Crystal & Symmetry & System & lab value & Functional & Remark & Electron affinity (EA) [eV] \\
\hline
indium antimonide-I & - & (110) surface plane, top layer InSb, then InSb, from the bulk band edges & electron affinity 4.59 eV (single crystal, (110) face, photoelectric threshold minus gap) & HSE06 hybrid DFT & - & 4.5 \\
orthorhombic barium metaniobate & C222$_{1}$, No. 20 & (001) surface plane, top layer Ba$_{2}$O$_{2}$, then 3 O, from the bulk band edges & - & r2SCAN meta-GGA & - & 1.7 \\
triclinic F12 Mn1 Sb2 & P-1, No. 2 & (011) surface plane, top layer F, then F and F, from the bulk band edges & - & r²SCAN+U+rVV10 & - & 5.9 \\
monoclinic strontium monofluorophosphate (SrPO$_{3}$F) & P2$_{1}$/c, No. 14 & (010) surface plane, top layer O, then O, from the bulk band edges & - & HSE06 hybrid DFT & - & 1.1 \\
wolframite-type indium niobate & - & (001) surface plane, top layer O, then O and InNb, from the bulk band edges & - & HSE06 hybrid DFT & - & 3.3 \\
ZrSnF6 & P2/c & (001) surface, ending in F over F and F, from the bulk band edges & - & r²SCAN+rVV10 & - & 3.7 \\
CaMg5As4 & P-3m1 & (10-10) surface, ending in half a plane of CaMg over Mg2As2, from the bulk band edges & - & HSE06 hybrid DFT & - & 1.9 \\
monoclinic Gd2 Ge1 O5 & P2$_{1}$/c, No. 14 & (001) surface plane, top layer O (out of GdO), then Gd, Ge, half a plane of O, O, O, Gd (out of GdO), GdO, O, O, Gd, Ge, 4 O, Ge, Gd, O, O, GdO and GdO, from the bulk band edges & - & HSE06 hybrid DFT & - & 2.8 \\
monoclinic Be2 Te3 Zn1 & Cc, No. 9 & (010) surface plane, top layer ZnBeTe, then Te, from the bulk band edges & - & r2SCAN meta-GGA & - & 3.0 \\
monoclinic magnesium sesquicarbide (Mg$_{2}$C$_{3}$) & C2/m, No. 12 & (010) surface plane, top layer Mg$_{2}$C$_{3}$, then Mg$_{2}$C$_{3}$, from the bulk band edges & - & r2SCAN meta-GGA & - & 2.3 \\
8H-zinc sulfide & - & (21-30) surface plane, top layer ZnS (out of Zn$_{3}$S$_{3}$), then Zn$_{2}$S$_{2}$ (out of Zn$_{3}$S$_{3}$) and Zn$_{2}$S$_{2}$, from the bulk band edges & ZnS (zincblende, F-43m): electron affinity 3.9 eV & r2SCAN meta-GGA & - & 3.6 \\
orthorhombic Ba2 N1 O3 Ta1 & Cmcm, No. 63 & (100) surface plane, top layer BaO, then TaON, from the bulk band edges & - & r2SCAN meta-GGA & - & 0.9 \\
marcasite-type ruthenium diantimonide & Pnnm, No. 58 & (001) surface plane, top layer half a plane of RuSb$_{2}$, then RuSb$_{2}$, from the bulk band edges & - & r2SCAN meta-GGA & - & 4.3 \\
orthorhombic Eu2 H4 Pd1 & Pnma, No. 62 & (001) surface plane, top layer Eu, then 2 H, from the bulk band edges & - & HSE06 hybrid DFT & - & 0.9 \\
orthorhombic Gd5 La3 O12 & I2$_{1}$2$_{1}$2$_{1}$, No. 24 & (111) surface plane, top layer 3 O, then 6 O, from the bulk band edges & - & r2SCAN meta-GGA & - & 1.4 \\
orthorhombic Ag1 Ba1 S1 Sc1 Se2 & Cmcm, No. 63 & (001) surface plane, top layer half a plane of BaAgS, then Se, from the bulk band edges & - & r2SCAN meta-GGA & - & 2.8 \\
La3InTe6 & Cmc21 & (010) surface, ending in 2 Te over Te, from the bulk band edges & - & r²SCAN+rVV10 & - & 4.3 \\
monoclinic Au1 Bi3 O6 & P2/m, No. 10 & (110) surface plane, top layer O, then O and O, from the bulk band edges & - & r2SCAN meta-GGA & - & 4.1 \\
monoclinic Th(C$_{2}$O$_{4}$)$_{2}$·2H$_{2}$O & C2/c, No. 15 & (011) surface plane, top layer 4 O, then O, from the bulk band edges & - & HSE06 hybrid DFT & - & 3.3 \\
Ag(AsF6)2 & P-1 & (001) surface, ending in F over F and AsF, from the bulk band edges & - & r²SCAN+rVV10 & The electron affinity lies outside the usual range, so it may be wrong & 9.2 \\
zircon-type ZrSiO$_{4}$ & - & (100) surface plane, top layer O, then ZrSiO$_{2}$, from the bulk band edges & - & HSE06 hybrid DFT & - & 2.5 \\
triclinic Gd3 Nb1 O7 & P-1, No. 2 & (010) surface plane, top layer half a plane of O, then 2 O, O, Gd$_{2}$Nb$_{2}$, O, 2 O, 2 O and 2 O, from the bulk band edges & - & r2SCAN meta-GGA & - & 3.4 \\
tetragonal dicalcium manganate (Ca$_{2}$MnO$_{4}$) & I4$_{1}$/acd, No. 142 & (110) surface plane, top layer O, then Ca$_{4}$Mn$_{2}$O$_{6}$, from the bulk band edges & - & HSE06 hybrid DFT & - & 3.4 \\
monoclinic Ge2 O5 Sr1 & C2/c, No. 15 & (100) surface plane, top layer O, then O and SrGe$_{2}$O, from the bulk band edges & - & HSE06 hybrid DFT & - & 3.4 \\